DFT results

pristine W(110), reaction [C4H9S]* + AlMe3 → Me* + [C4H9S]AlMe2* (AlMe3 = trimethylaluminium) at a full inhibitor layer of butanethiol (bound by BuSH → C4H9S* + ½ H2; 6.1 per nm²), less one molecule per cell,, 1.48 nm² supercell; r²SCAN+rVV10 (remark: not checked against measurements; the reference layer relaxed to a lower form); reaction energy from the separated reactants to the adsorbed products -0.63 eV
pristine (100) surface of TiN, reaction [C6H6N]* + ZnEt2 → Et* + [C6H6N]ZnEt (ZnEt2 = diethylzinc) at a full inhibitor layer of aniline (bound by aniline → C6H6N* + ½ H2; 4.5 per nm²), 1.78 nm² supercell; r²SCAN+rVV10 (remark: not checked against measurements); reaction energy from the separated reactants to the adsorbed products 1.40 eV; overall reaction energy, separated reactants to separated products 1.78 eV
pristine Mo(110), reaction MoF6 → MoF4* + F* + F* at a full inhibitor layer of 3-hexyne (bound by hexyne → C6H9* + ½ H2; 3.3 per nm²), 1.54 nm² supercell; rev-vdW-DF2//r²SCAN+rVV10 (remark: not checked against measurements; other bonds change too; the inhibitors move aside, over an unknown barrier); reaction energy from the separated reactants to the adsorbed products -0.66 eV
Ru(0001), with a full layer of H in fcc hollows, reaction Hf(MeCp)2Me(OMe) → C14H19HfO* + H* (by C-H scission; Hf(MeCp)2Me(OMe) = methoxo(methyl)bis(methylcyclopentadienyl)hafnium), 1.01 nm² cell; RPBE//r²SCAN+rVV10 (remark: not checked against measurements); reaction energy before product desorption, relative to the separated reactants, with the surface annealed 2.13 eV
hydroxylated monoclinic HfO2(-111), with 2.3 terminal OH and 2.3 bridging OH per nm², reaction Hf(NMe2)4 → Hf(NMe2)3* + NMe2* (Hf(NMe2)4 = tetrakis(dimethylamido)hafnium) at a full inhibitor layer of (dimethylamino)trimethylsilane (bound by SiMe3(NMe2) + H* → SiC3H9* + C2H7N; 3.1 per nm²), less one molecule per cell,, 1.31 nm² cell; rev-vdW-DF2//r²SCAN+rVV10 (remark: not checked against measurements; other bonds change too; the reference layer relaxed to a lower form); reaction energy from the separated reactants to the adsorbed products -0.03 eV
amorphous WO3 with 4.1 OH per nm² (a model of tungsten's native oxide), carrying the product of O-H* + Ru(C6H6)(chd) → O-Ru(C6H6)(chd·H)*, reaction Ru(C6H6)(chd·H)* + H2 → RuH(C6H6)* + chd·H2, 1.46 nm² supercell; ωB97M-V//r²SCAN+rVV10 (remark: not checked against measurements; one patch of a glass that a learned potential made; other bonds change too; the gaseous product is hardly bound there); reaction energy from the separated reactants to the adsorbed products 0.14 eV
bare C54-TiSi2(001), reaction [C2H5O]* + Hf(NMe2)4 → NMe2* + [C2H5O]Hf(NMe2)3 (Hf(NMe2)4 = tetrakis(dimethylamido)hafnium) at a full inhibitor layer of ethanol (bound by EtOH → C2H5O* + H*; 5.1 per nm²), less one molecule per cell,, 1.57 nm² cell; rev-vdW-DF2//r²SCAN+rVV10 (remark: not checked against measurements; other bonds change too; the slab has a lower form); reaction energy from the separated reactants to the adsorbed products 0.83 eV; overall reaction energy, separated reactants to separated products 0.06 eV
bare Cu(111), reaction C2H5S2* → C2H4S + SH* at a full inhibitor layer of 1,2-ethanedithiol (bound by ethanedithiol → C2H5S2* + ½ H2; 6.1 per nm²), 1.48 nm² cell; r²SCAN+rVV10 (remark: this method missed its lab check on layers' densities and losses); ΔEr (products adsorbed on the surface) 1.04 eV; ΔE_rxn (separated products) 1.53 eV; by-product desorption energy 0.49 eV
NH2/OH/NH-terminated amorphous Si2N2O (1.7, 3.4 and 3.4 groups/nm², respectively), reaction O-H* + Mo(PhEt)2 → O-Mo(PhEt)(PhEt·H)* (Mo(PhEt)2 = bis(ethylbenzene)molybdenum), 1.18 nm² supercell; ωB97M-V//r²SCAN+rVV10 (remark: not checked against measurements; its edge-sharing tetrahedra may be unusually reactive; one patch of a glass that a learned potential made; the slab has a lower form); reaction energy from the separated reactants to the adsorbed products -0.19 eV
non-crystalline Al2O3 with 7.2 surface OH groups per square nanometer, reaction [C6H6N]* + GaCl3 → Cl* + [C6H6N]GaCl2 at a full inhibitor layer of aniline (bound by aniline + OH* → C6H6N* + H2O; 4.5 per nm²), less one molecule per cell,, 1.11 nm² supercell; HSE06-D3(BJ)//r²SCAN+rVV10 (remark: not checked against measurements; one patch of a glass that a learned potential made; the slab has a lower form); overall reaction energy, separated reactants to separated products 0.32 eV
pristine (100) surface of TiC, reaction Hf(NEtMe)4 → Hf(NEtMe)3* + NEtMe* (Hf(NEtMe)4 = tetrakis(ethylmethylamido)hafnium), 1.21 nm² supercell; r²SCAN+rVV10 (remark: not checked against measurements); reaction energy from the separated reactants to the adsorbed products -2.08 eV
hydroxylated monoclinic ZrO2(-111), with 4.5 bridging OH per nm², carrying the product of Ru(chd)(CO)3 → Ru(chd)(CO)2* + CO, reaction Ru(chd)(CO)2* + H2 → RuH(CO)2(chd·H)*, 1.33 nm² cell; r²SCAN+rVV10 (remark: not checked against measurements; other bonds change too; the path runs on past a lower product; the reference surface relaxed to a lower form); reaction energy from the separated reactants to the adsorbed products 0.63 eV
amorphous Ta2O5 with 4.7 OH per nm², carrying the product of Ru(PhEt)(Et-chd) → RuC8H12* + C8H10* (and then C8H10 leaves to the gas), reaction Ru(Et-chd)* + H2 → RuH(Et-chd·H)*, 1.27 nm² cell; HSE06-D3(BJ)//r²SCAN+rVV10 (remark: not checked against measurements; one patch of a glass that a learned potential made; the path runs on past a lower product; the precursor's own reaction is doubtful; the slab has a lower form); reaction energy from the separated reactants to the adsorbed products 0.42 eV
α-cristobalite SiO2(101) with 4.9 NH2 per nm², reaction Ru(tmm)(CO)3 → Ru(tmm)(CO)2* + CO (Ru(tmm)(CO)3 = tricarbonyl(trimethylenemethane)ruthenium), 1.63 nm² cell; ωB97M-V//r²SCAN+rVV10 (remark: not checked against measurements; the slab has a lower form; the surface is metastable, as it has a lower form); reaction energy from the separated reactants to the adsorbed products 0.05 eV; overall reaction energy, separated reactants to separated products 0.22 eV; by-product desorption energy 0.17 eV
silicon (100)-(2×1) surface in which every dimer carries one NH2 group and one hydrogen atom (NH2 always on the same side of the row), reaction N-H* + Hf(MeCp)2Me(OMe) → N-Hf(MeCp)2Me* + MeOH (Hf(MeCp)2Me(OMe) = methoxo(methyl)bis(methylcyclopentadienyl)hafnium), 1.18 nm² supercell; rev-vdW-DF2//r²SCAN+rVV10 (remark: not checked against measurements); reaction energy from the separated reactants to the adsorbed products -0.01 eV; overall reaction energy, separated reactants to separated products 0.41 eV; ΔEr for non-interacting reactants going to non-interacting products, with the surface annealed 0.18 eV; by-product desorption energy 0.42 eV
disordered RuO2/Ru(0001) with 3.8 OH nm⁻², a stand-in for ruthenium's native oxide, reaction HfCl4 → HfCl3* + Cl* at a full inhibitor layer of pyridine (bound by pyridine → pyridine*; 1.9 per nm²), 1.57 nm² supercell; rev-vdW-DF2//r²SCAN+rVV10 (remark: not checked against measurements; its electronic state is in doubt; one patch of a glass that a learned potential made; the reference layer relaxed to a lower form); reaction energy from the separated reactants to the adsorbed products -2.53 eV